First-principles data

With PBE, we obtain for Ta3C2 (C2/m) a cell volume per atom of 12.9 Å³ per atom. With r2SCAN, we obtain for SrBiSbO6 (P312) a density of 6.21 g/cm3, a signed distance to the hull of all other phases (positive above) of 15 meV/atom and a cohesive energy of 4.41 eV atom⁻¹. With r2SCAN+U, we obtain for Mn3Ni2O8 (P4332) a cell volume per atom of 10.3 Å³ per atom. With r2SCAN+rVV10, we obtain for WCuCl6 (R3) a magnetic moment per atom of 0.12 μ_B/atom.